Computed values

Q: What does r2SCAN+rVV10 give for RbNaTaBr6 (space group P-31c)?
A: The calculated energy band gap is 0.33 eV.